## (010)-oriented freestanding β-Ga$_2$O$_3$ (C2/m) film 10 cation layers thick, indices for (a, b, c) = (12.2, 3.0, 5.8) Å, 4 H$_2$O(ads) per 69 Å² on each side
PBEsol on r2SCAN+rVV10 geometries results
remark: not checked against measurements
energy relative to the bulk β (C2/m) phase and free H2O at 0 K: -8.6 meV per cation